DFT results

Crystal & System & Method & Remark & Normal stress along the film's 5.54 Å in-plane cell edge for bulk material under identical strain (compression negative) [GPa] & Bulk in-plane stress normal to the 5.54 Å cell axis at the film's strain (negative if compressive) [GPa] & Bulk shear stress magnitude τ at the same strain (in-plane, along the 5.54 Å cell edge) [GPa] & in-plane surface stress τ in the direction of the 5.54 Å cell vector (positive in tension) [N/m] & Surface stress σ$_s$ perpendicular to the 5.54 Å cell vector (negative if compressive) [N/m] & abs. shear surface stress (along the 5.54 Å cell axis) [N/m] \\
\hline
unsupported 6-cation-layer slab model of the (100) surface of cubic fluorite CeO$_2$ (Fm-3m) & at +2% biaxial strain, bare & r2SCAN+rVV10 & not checked against measurements & 7.78 & 7.78 & 0.00 & 0.46 & 0.46 & 4.10 \\